Calculated properties

SnGeSiN₄ (Pm) / PBEsol+D3(BJ) / calculated maximum gap around the Fermi energy: 1.411 eV / calculated ε(lowest unoccupied) − ε(highest occupied): 1.411 eV
(001) ordered CuGa₀.₅Al₀.₅O₂ surface (Pnnm), film thickness 4.4 Å / PBEsol / ionization potential (IP): 4.74 eV
C54 TiGe2 (Fddd), (100) surface, 8.7 Å film / LDA / DOS within ~0.2 eV of EF: 0.666 states/eV per atom
ordered W₀.₂₅Mo₀.₇₅STe (P3m1), Fe_Mo center (site 1 of 3), 1 in every 9 substituted / rVV10 (remark: doubtful: the moment doesn't fit the electron count, so bands are partly filled on this k-mesh) / net spin magnetization integrated over the cell: 1.8 Bohr magnetons / largest local magnetic moment (spin contribution): 1.426 Bohr magnetons
(100) Ta₅ZrC₆ surface (C2/m), film thickness 14.4 Å / PBE / surface energy per unit area: 3.44 J/m²
rutile VO2 (P42/mnm), (100) surface, 9.2 Å film / LDA (remark: doubtful: it includes the strain energy of another functional's geometry) / surface energy per unit area: 1.06 J/m²
PdTiSi₂ (Pmc2₁) / PBEsol / volume: 14.5 Å3/atom
(001) Nb₂CrCN₂ surface (Immm), film thickness 18.4 Å / SevenNet-l3i5 (machine-learned potential) / surface energy per unit area: 1.87 J/m²
(110) L10 CuNi surface (P4/mmm), film thickness 5.2 Å / PBEsol / surface energy per unit area: 2.30 J/m²
NbWS4 (Pmmn), sheet, 2 layers / PBE+D3(BJ) / E_vac − EF: 5.92 eV
PtNiGe2 (P21/m), (010) surface, 5.4 Å film / PBE / DOS within ~0.2 eV of EF: 0.544 states/eV per atom
(100) CdCaF₄ surface (Pmmn), film thickness 3.9 Å / PBEsol+D3 / ionization potential (IP): 7.29 eV